compound  symmetry  system  functional  result
4H-SiC  P6_3mc  Si-site Rh, 4H polytype, charge -2, spin 3/2, on the hexagonal site of Si, about C3v symmetry, nucleus: C with 3 Si at 1.82 Å and 1 Rh at 2.09 Å, 2.09 Å from the atom with the most spin  hybrid DFT (HSE06)  A_iso(¹³C) 6.18 MHz; ¹³C anisotropic hyperfine parameter b (A∥ = a + 2b) 3.49 MHz; net spin within the atom's Voronoi cell 0.157 electrons; integrated s spin density inside the atomic PAW sphere 0.004 electrons; p-projected spin magnetization within the atom's PAW sphere 0.057 electrons
diamond (C)  -  Co substitutional, charge -2, spin 3/2, about Td symmetry, nucleus: C with 4 C at 1.54 Å, 3.56 Å from the atom with the most spin, mean of 6 alike  PBEsol on HSE06 geometries  A_iso(¹³C) -0.33 MHz; ¹³C anisotropic hyperfine parameter b (A∥ = a + 2b) 0.34 MHz; net spin within the atom's Voronoi cell 0.000 electrons